Computed values

We ran PBEsol on CdMgS6Zn4 (space group Pmm2, No. 25) and found that its harmonic average of the effective mass of holes over crystal directions is 0.477 mₑ, its Hill-averaged shear modulus G_H is 27.12 GPa, its E_Hill is 72.23 GPa, its Poisson's ratio (Voigt–Reuss–Hill average) is 0.332 and its polycrystalline longitudinal elastic wave velocity v_l is 5.211 km/s.

We ran r2SCAN on As4GeMg2Si (space group I-4, No. 82) and found that its harmonic average of the effective mass of holes over crystal directions is 0.250 mₑ.

When S3Se2TeZn6 (space group C2, No. 5) is calculated with r2SCAN, the harmonic average of the effective mass of holes over crystal directions is 0.334 mₑ, the highest zone-center phonon frequency of the computed cell is 299.4 cm⁻¹ and the energy relative to the composition-weighted average of Zn2STe and Zn2SSe in their P-4m2 forms is 4.007 meV/atom.

When BePbS4Zn2 (space group I-42m, No. 121) is calculated with LDA, the harmonic average of the effective mass of holes over crystal directions is 0.489 mₑ.

When Na2O6SSi (space group R3, No. 146) is calculated with M11-L (remark: doubtful), the harmonic average of the effective mass of holes over crystal directions is 7.398 mₑ.

We ran mTASK on Al6PAs4Sb (space group P3m1) and found that its harmonic average of the effective mass of holes over crystal directions is 0.306 mₑ.

We ran TPSS on H2O3PRbS (space group Cm, No. 8) (remark: doubtful) and found that its harmonic average of the effective mass of holes over crystal directions is 6.407 mₑ.

When BrF5MnRb2 (space group I4mm, No. 107) is calculated with r2SCAN+rVV10, the harmonic average of the effective mass of holes over crystal directions is 1.616 mₑ and the highest spin magnetic moment among all atomic sites is 2.623 μB.

When BePb3S4 (space group C2/m, No. 12) is calculated with GAM (remark: doubtful), the harmonic average of the effective mass of holes over crystal directions is 0.838 mₑ.

When MgCdZnO3 (space group P3m1) is calculated with mBJ, the harmonic average of the effective mass of holes over crystal directions is 1.325 mₑ.

We ran TASK on CaIn2O6Ti (space group R3, No. 146) (remark: doubtful) and found that its harmonic average of the effective mass of holes over crystal directions is 4.242 mₑ.

When GeSe8SiSn2 (space group P-1, No. 2) is calculated with HSE06+D3(BJ) (remark: doubtful), the harmonic average of the effective mass of holes over crystal directions is 0.381 mₑ.

When B2Ga2O7Sr (space group R32, No. 155) is calculated with r2SCAN (remark: doubtful), the harmonic average of the effective mass of holes over crystal directions is 7.557 mₑ.

When AgRb2Sb (space group Cmcm, No. 63) is calculated with vdW-DF-cx (remark: doubtful), the harmonic average of the effective mass of holes over crystal directions is 2.077 mₑ.

When Ga2La2SeTe3 (space group Pm, No. 6) is calculated with r2SCAN, the harmonic average of the effective mass of holes over crystal directions is 0.322 mₑ, the highest zone-center phonon frequency of the computed cell is 193.6 cm⁻¹ and the energy relative to the composition-weighted average of LaGaSe2 and LaGaTe2 in their Pmc21 forms is 3.155 meV/atom.

When Al4GeHfO10 (space group Amm2, No. 38) is calculated with r2SCAN+D3(BJ), the harmonic average of the effective mass of holes over crystal directions is 1.312 mₑ.